rev-vdW-DF2//r²SCAN+rVV10 run on NH₂/NH-terminated β-Si₃N₄(0001) (6.0 NH₂ nm⁻², 6.0 NH nm⁻²), reaction N-WCl4* + N2H4 → N-WCl3(NHNH2)* + HCl (co-reactant's ligand exchange; following N-H* + WCl5 → N-WCl4* + HCl; the grafted W is bonded to one N of the surface; one surface proton has also moved), surface supercell of 1.50 nm² (remark: not checked against measurements) finished: E_ads of the unreacted molecule (negative = bound) = -0.98 eV, overall reaction energy, from separated reactants to separated products = 0.56 eV, energy change from the separated reactants to the separated products, at the energetically preferred site found = 0.31 eV, pre-desorption reaction energy, from separated reactants to adsorbed products = 0.14 eV, product desorption energy = 0.42 eV
LAK on r²SCAN geometries run on In₂O₃ (cubic, Ia-3) with a substitutional Ti content of 4.8×10²⁰/cm³ (1.56% of In lattice sites), charge-neutral periodic doping, site bonded to 6 oxygen atoms, cell fixed to the undoped r2SCAN lattice, dopant site symmetry 2, no spin-orbit interaction (remark: not checked against measurements; another form is close in energy, and other methods may prefer it) finished: EF − EC (undoped host with the same number of electrons in jellium) = 0.814 eV
PBEsol ΔSCF on HSE06 geometries run on amorphous HfO2 on amorphous InGa3Zn2O8, In atom (bonded to 5 O at 2.05 to 2.26 Å; 2.3 Å from the defect's centre; 1.3 Å into the amorphous InGa3Zn2O8 from the interface) at an O vacancy with added 2 F (charge 0; 0.3 Å into the amorphous HfO2 from the interface) in a stack (remark: atoms' shifts narrowly missed their lab check; one small model of the interface) finished: In 3d chemical shift relative to the same atom in the absence of the defect = 0.17 eV, initial-state contribution to the In 3d core-level shift relative to the same atom without the defect = 0.13 eV, final-state contribution to the In 3d core-level shift relative to the same atom without the defect = 0.04 eV
GGA-PBEsol run on NiSi [#62], S randomly substituted for Si, concentration 6% on the silicon sublattice, 3.1 per 100 sites overall finished: Fermi-level DOS per atom = 0.32 states/(eV atom)
rev-vdW-DF2 run on bare Ti(0001), ordered monolayer of the amine C8H19N (R-NH2 → RNH2*, R = octyl), 3.85 molecules per nm², 2 per cell (remark: not checked against measurements; r2SCAN+rVV10's magnetism here may be an artefact) finished: work function of the bare surface = 4.58 eV
r²SCAN run on one F atom replacing one O atom in amorphous In-Ga-Zn oxide (In:Ga:Zn atomic ratio 1:1:2), original local environment of the O site: 2 In at 2.04 and 2.17 Å, 2 Zn at 2.07 and 2.10 Å (remark: a learned potential made the glass; not checked against measurements; one site in one model) finished: Fermi level, counted upwards from the conduction band minimum, at which the ion takes two electrons and parts into a neutral O vacancy and a distant ion (charge +1) = 0.40 eV
r²SCAN run on cubic BAs [F-43m], Si on As's site next to interstitial H, charge 0, Cs symmetry, local vibrational mode: the highest of 9, mainly a stretch of B-H finished: proportion of the vibrational mode's kinetic energy localised on the hydrogen of the defect = 0.96, fractional contribution to the mode kinetic energy from a B neighbour 1.22 Å away from the H of the defect = 0.03, displacement angle θ relative to ⟨111⟩ (defect H) = 6 °
r²SCAN+rVV10//rev-vdW-DF2 run on *Hf(NH)Cl₃ → *Hf(NH)Cl₂ + *Cl on the Hf/N-terminated HfN(100) facet (remark: the same calculation in rev-vdW-DF2 missed its lab check) finished: activation barrier relative to the adsorbed reactant = 0.96 eV
harmonic transition-state theory on optB88-vdW//rev-vdW-DF2 run on reaction Ru(cymene)(chd)* → Ru(cyclo[C(C(CH3)2)CHCHC(CH3)CHCH])(chd)* + H* on Ru(0001) precovered with 7.5 O per nm², 1.59 nm² cell, chd: 1,3-cyclohexadiene, cymene: p-cymene (remark: the same calculation in rev-vdW-DF2 missed its lab check on clean surfaces' barriers; any barrier to entering the layer is left out; may be too fast, as any rise to the separated fragments isn't counted) finished: log10 of the unblocked reaction probability per gas-surface encounter at 300 °C (no blocking by the layer) = 0.0
r²SCAN run on diamond cubic Si [Fd-3m], Au on Si's site next to C on Si's site, in its lowest form at each charge (remark: the spin is unsure) finished: E(-/0) - E_VBM = 0.42 eV, pressure dependence of the (0/-1) level above EV, d(ET − EV)/dP = 2 meV/GPa, pressure coefficient of the (0/-1) transition level relative to the conduction band, as depth below the CBM = -19 meV/GPa
r²SCAN+rVV10 run on cubic zinc-blende AlN with 4.17% of the cations substituted by Ca and 4.17% by Sn, σ = 0, single SQS configuration, Al₄₄Ca₂Sn₂N₄₈ finished: effective coordination number (ECN) of N = 3.9, mean bond distance of N to its bonded neighbours = 1.904 Å
PBEsol ΔSCF on r²SCAN+rVV10 geometries run on pristine tantalum (110) substrate, surface Ta atom (bonded to 10 Ta, and to O of the adsorbate; 0.1 Å above the adsorbate-free surface's top heavy atom; one of 3 alike) beside reacted CO2 (split into CO (on Ta) and O (on Ta)), surface concentration Γ = 0.81 nm⁻² (remark: other products may be lower) finished: Ta 4f7/2 core-level binding energy relative to EF (calibrated against one experimental peak) = 22.19 eV, Ta 4f7/2 BE shift from the substrate signal = 0.62 eV
HSE06 + transition-state theory with r²SCAN prefactors run on hydrogen interstitial in low-density a-InGaZnO₄ with a density of 4.75 g cm⁻³, N = 168 atoms, sample 7 (remark: a learned potential made the glass; the activation energy is too high, to judge by measurements) finished: base-10 logarithm of the defect diffusivity in cm²/s at 100 °C, Fermi energy at the conduction band edge, with trapping at charge -1 = -19.5, base-10 logarithm of the defect diffusivity in cm²/s at 200 °C, Fermi energy at the conduction band edge, with trapping at charge -1 = -15.8, base-10 logarithm of the defect diffusivity in cm²/s at 300 °C, Fermi energy at the conduction band edge, with trapping at charge -1 = -13.4, base-10 logarithm of the defect diffusivity in cm²/s at 400 °C, Fermi energy at the conduction band edge, with trapping at charge -1 = -11.7
rev-vdW-DF2 run on Al-terminated NiAl(100) slab with F substituted at one Al site 2.9 Å below the surface, F displaced from the lattice site after relaxation finished: vertical offset of F above the highest atoms of the clean substrate = -2.75 Å, shift of F from its lattice site = 0.96 Å, closest fluorine–aluminum contact distance = 1.90 Å, Bader charge on F = -0.98 e, maximum host-atom displacement Δr_max = 1.01 Å
ωB97X-D3(BJ) run on the gas-phase silylation NbBr5 + Si2Cl6 → Nb(SiCl3)Br4 + SiBrCl3 finished: length of the reacting Nb–Br bond in the first reactant = 2.45 Å, BO_Mayer(Nb–Br) of the reacting bond in reactant 1 = 1.16, Hirshfeld stockholder charge of the first reactant's niobium atom = 0.61 e, length of the reacting Si–Si bond in the second reactant = 2.31 Å, Mayer bond order for the Si-Si bond of the second reactant that undergoes reaction = 0.90, Hirshfeld charge of the reacting Si atom in the second reactant = 0.24 e
BEEF-vdW on rev-vdW-DF2 geometries run on pristine (0001) facet of Re, ordered monolayer of the thiol C18H38S (R-SH → RS* + ½ H2, R = octadecyl), 5.08 molecules/nm², 1 per cell (remark: this kind of calculation missed its lab check; such changes were mostly too negative) finished: overlayer-induced change in work function ΔW = -1.65 eV